Formula  Space group  System  Theory  Remark  Result
half-Heusler HoPtBi  -  -  PBEsol  doubtful: the average over energy may be far from the value at the Fermi level itself, and can even change the other way  N(E) within ~0.4 eV of E_F 1.641 states/eV per atom
HfCrN2  P4/mmm, No. 123  -  PET-OMat-S (machine-learned potential)  -  minimum optical phonon frequency ω_min at the Γ point (imaginary modes negative) 117.6 1/cm
Rb2Mn2O3  I213, No. 199  -  r2SCAN  -  maximum local spin moment 4.280 μB
SnC4  R3m, No. 160  -  PBE  -  ΔE_f 1.31 eV/atom
Hf2Zr3O10  I4/mmm  +1% biaxial strain in the (001) plane  PBEsol  -  CBM effective mass 0.81 m_e
B2 VRu  -  -  LAK  -  ΔE_f -0.32 eV/atom
Sc5FeSb3  P63/mcm  -  PBE  -  V/N 21.2 Å^3/atom
beta-SiC  -  -1% biaxial strain in the (001) plane  SCAN  -  E(ε) − E(0) 3.188 meV atom⁻¹; average in-plane stress (σ_xx + σ_yy)/2 (tensile > 0) -4.714 GPa